Formula & Symmetry & Functional & Modulus of rigidity [GPa] & Modulus of elasticity [GPa] & experiment \\
\hline
zirconium sesquioxide (Zr$_{2}$O$_{3}$) & P$\bar{4}$m2 & r2SCAN meta-GGA & 128 & 327 & - \\
Ti$_{8}$O$_{15}$ & C2/m & DFT (PBEsol) & 68 & 182 & - \\
ErBeAl & P6$_{3}$mc & r2SCAN meta-GGA & 71 & 166 & - \\
TcIn$_{15}$Al$_{16}$Sb$_{31}$Te & Cm & r²SCAN+rVV10 & 25 & 64 & - \\
kagome Fe$_{3}$Sn$_{2}$ & - & r2SCAN meta-GGA & 42 & 109 & - \\
Y2Ag2In & P4/mbm & r2SCAN meta-GGA & 28 & 75 & - \\
NaAlSe$_{2}$ & I$\bar{4}$2d & r2SCAN meta-GGA & 11 & 29 & - \\
Ti$_{2}$Fe$_{3}$Si & P6$_{3}$/mmc & r2SCAN meta-GGA & 112 & 274 & - \\
V$_{5}$O$_{12}$ & Pmmn & r2SCAN meta-GGA & 34 & 86 & - \\
Al$_{32}$SbN$_{31}$ & P$\bar{4}$3m & r2SCAN meta-GGA & 122 & 304 & - \\
Sb$_{4}$SiTe$_{7}$ & P$\bar{3}$m1 & r²SCAN+D4 & 22 & 52 & - \\
Zn2AsBr & Pna21 & r²SCAN+rVV10 & 17 & 44 & - \\
NaFe$_{4}$Ge$_{2}$ & P4$_{2}$/mnm & r2SCAN meta-GGA & 47 & 119 & - \\
CaPbCdF$_{6}$ & P$\bar{3}$m1 & r²SCAN+rVV10 & 30 & 82 & - \\
kyanite (Al$_{2}$SiO$_{5}$) & P$\bar{1}$ & r²SCAN+rVV10 & 136 & 331 & shear modulus = 96.6 GPa (kyanite, 298 K); Al2SiO5 (sillimanite, Pnma): Young's modulus = 236 GPa (single crystal, isotropic average) \\
Mn2BeSi3 & I41md & r2SCAN meta-GGA & 190 & 443 & - \\
Sc$_{5}$C$_{2}$O$_{3}$ & C2/m & r2SCAN meta-GGA & 140 & 334 & - \\
aluminum orthoborate (AlBO$_{3}$) & C2/c & r²SCAN+rVV10 & 193 & 468 & - \\
Nd$_{2}$MoTe$_{4}$O$_{14}$ & P$\bar{1}$ & r2SCAN meta-GGA & 22 & 57 & - \\
Ba$_{3}$Co(CN)$_{3}$ & P6$_{3}$/m & r2SCAN meta-GGA & 25 & 66 & - \\
LiPd2Sn & Fm-3m & r2SCAN meta-GGA & 29 & 80 & - \\
PdAsO$_{4}$ & P2/m & r2SCAN meta-GGA & 83 & 214 & - \\
Sn$_{3}$WO$_{6}$ & C2/c & DFT (PBEsol) & 15 & 38 & - \\
t-zirconium dioxide & - & r2SCAN meta-GGA & 70 & 188 & Young's modulus = 200 GPa (TZP ceramic); ZrO2 (monoclinic, P21/c): shear modulus = 96.5 GPa \\
Li2MgSiTe3Se & Pna21 & r2SCAN meta-GGA & 10 & 26 & - \\
Na$_{2}$PdC$_{2}$ & P$\bar{3}$m1 & r²SCAN+rVV10 & 22 & 57 & - \\
AlHfF7 & Pnma & r2SCAN meta-GGA & 56 & 141 & - \\
dimolybdenum phosphide (Mo$_{2}$P) & P2$_{1}$/m & r2SCAN meta-GGA & 133 & 337 & - \\
CaPbS$_{2}$ & P4/mmm & r²SCAN+rVV10 & 35 & 89 & - \\
Ba$_{2}$La$_{8}$Al$_{2}$As$_{2}$O$_{3}$ & I4/mmm & r²SCAN+rVV10 & 32 & 83 & - \\
BMoO3 & R-3c & r²SCAN+U & 81 & 214 & - \\
sodium bromide (NaBr) & F$\bar{4}$3m & r²SCAN+rVV10 & 2 & 5 & NaBr (NaCl structure, Fm-3m): Young's modulus = 29.26 GPa (polycrystal, 298 K, Voigt-Reuss-Hill average of single-crystal constants, from single-crystal elastic constants); NaBr (rock salt, Fm-3m): shear modulus = 11.57 GPa (295 K, Hill average of single-crystal constants, ultrasonic pulse) \\